First-principles data

gaseous AsH(NEt2)2⁻, doublet, anion of: bis(diethylamino)arsine
functional: ωB97X-D3(BJ)
remark: the ion is at best metastable
centre-to-ligand As–H distance: 1.530 angstrom
centre-to-ligand As–N distance: 2.064 angstrom
angle subtended at As by H and N: 84 °
∠N–As–N: 154 °